Computed values

1. amorphous HfO<sub>2</sub> film surface with an areal OH density of 6.7/nm², reaction O-H* + HfCl4 → O-HfCl3* + HCl at a full inhibitor layer of 1,2,4-triazole (bound by triazole + OH* → C2H2N3* + H2O; 4.2 per nm²), less one molecule per cell,, 1.19 nm² cell: optB88-vdW//r²SCAN+rVV10 (remark: not checked against measurements; an unconfirmed saddle; one patch of a glass that a learned potential made) ΔE‡ relative to the separated reactants -0.27 eV, activation energy E<sub>a</sub> referenced to the adsorbed state 1.15 eV, transition-state destabilization by the inhibitor (positive if raised), inhibited minus uninhibited surface at their respective best sites 1.22 eV
2. amorphous SiO2 with 4.1 OH per nm², reaction O-[C3H9Si]* + LaCp3 → O-La(C5H5)2* + [C3H9Si]C5H5 (LaCp3 = tris(cyclopentadienyl)lanthanum) at a full inhibitor layer of (dimethylamino)trimethylsilane (bound by SiMe3(NMe2) + H* → SiC3H9* + C2H7N; 2.8 per nm²), less one molecule per cell,, 1.45 nm² cell: ωB97M-V//r²SCAN+rVV10 (remark: not checked against measurements; one patch of a glass that a learned potential made; the slab has a lower form) ΔE‡ relative to the separated reactants 1.96 eV, activation energy E<sub>a</sub> referenced to the adsorbed state 3.17 eV, E(adsorbed products) − E(separated reactants) 0.55 eV, reaction energy to the fully separated products, referenced to the separated reactants 0.56 eV
3. pristine Ru(0001), reaction Ru(tmm)(CO)3 → Ru(tmm)(CO)2* + CO* (Ru(tmm)(CO)3 = tricarbonyl(trimethylenemethane)ruthenium) at a full inhibitor layer of 1,3-diisopropylimidazol-2-ylidene (bound by IiPr → C9H15N2* + ½ H2; 1.9 per nm²), 1.57 nm² cell: r²SCAN+rVV10 (remark: not checked against measurements; a higher saddle may lie on the way; a spectator ligand has slipped on or left its metal; from a constrained structure, not a true saddle; the inhibitors move aside, over an unknown barrier) ΔE‡ relative to the separated reactants 1.08 eV, activation energy E<sub>a</sub> referenced to the adsorbed state 1.56 eV, transition-state destabilization by the inhibitor (positive if raised), inhibited minus uninhibited surface at their respective best sites 5.01 eV
4. clean TiN(100), reaction [C5H4N]* + Mo(cht)(CO)3 → [C5H4N]Mo(cht)(CO)2* + CO (Mo(cht)(CO)3 = tricarbonyl(cycloheptatriene)molybdenum) at a full inhibitor layer of pyridine (bound by pyridine → C5H4N* + ½ H2; 4.5 per nm²), less one molecule per cell,, 1.78 nm² cell: r²SCAN+rVV10 (remark: not checked against measurements; a spectator ligand has slipped on or left its metal) ΔE‡ relative to the separated reactants 2.14 eV, reaction energy to the fully separated products, referenced to the separated reactants 1.86 eV
5. bare W(110), reaction [C6H6N]* + MoCp2H2 → H* + [C6H6N]MoH(C5H5)2* (MoCp2H2 = bis(cyclopentadienyl)dihydridomolybdenum) at a full inhibitor layer of aniline (bound by aniline → C6H6N* + ½ H2; 2.7 per nm²), 1.48 nm² cell: rev-vdW-DF2//r²SCAN+rVV10 (remark: not checked against measurements; from a constrained structure, not a true saddle; the true top may be higher) ΔE‡ relative to the separated reactants 0.96 eV, activation energy E<sub>a</sub> referenced to the adsorbed state 1.75 eV
6. pristine Cu(111), reaction HfCl4 → HfCl3* + Cl* at a full inhibitor layer of CF3C2H4SH (bound by CF3C2H4SH → C3H4SF3* + ½ H2; 6.1 per nm²), less one molecule per cell,, 1.48 nm² cell: optB88-vdW//r²SCAN+rVV10 (remark: not checked against measurements; the inhibitors move aside, over an unknown barrier; the reference layer relaxed to a lower form; the top may be a constrained point on the way into the layer) ΔE‡ relative to the separated reactants 1.32 eV, activation energy E<sub>a</sub> referenced to the adsorbed state 1.89 eV, transition-state destabilization by the inhibitor (positive if raised), inhibited minus uninhibited surface at their respective best sites 2.03 eV